Calculated properties

CO adsorbed on GaN(10-10), with one NH2 on each top Ga and one H on each top N, coverage 1.01 per nm², intact by r²SCAN+rVV10 (remark: at best metastable, as a reacted form is lower in r2SCAN+rVV10) → deformation energy of the surface 0.01 eV, deformation energy of the adsorbate 0.00 eV, interaction energy of the deformed adsorbate and surface -0.21 eV, nonlocal dispersion term of the adsorption energy -0.11 eV, zero-point energy change on adsorption 0.02 eV, highest harmonic wavenumber of the adsorbate 2173 cm-1
adsorbed XeF<sub>2</sub> on the hydroxylated (001) surface of monoclinic HfO<sub>2</sub>, with 7.6 bridging OH groups per nm², adsorbed without dissociation, 0.95/nm² by r²SCAN+rVV10 (remark: at best metastable, as a reacted form is lower in r2SCAN+rVV10) → deformation energy of the surface 0.20 eV, deformation energy of the adsorbate 0.07 eV, interaction energy of the deformed adsorbate and surface -1.08 eV, nonlocal dispersion term of the adsorption energy -0.27 eV, zero-point energy change on adsorption 0.02 eV, highest harmonic wavenumber of the adsorbate 547 cm-1
Si<sub>2</sub>Cl<sub>6</sub>(ads) on bare β-phase Si<sub>3</sub>N<sub>4</sub>(0001), adsorbed without dissociation, 0.67/nm² by r²SCAN+rVV10 (remark: partly dissociated, with a bond stretched by over 18%; the surface is metastable, as it has a lower form; at best metastable, as a reacted form is lower in r2SCAN+rVV10) → deformation energy of the surface 2.24 eV, deformation energy of the adsorbate 4.94 eV, interaction energy of the deformed adsorbate and surface -10.99 eV, nonlocal dispersion term of the adsorption energy -0.81 eV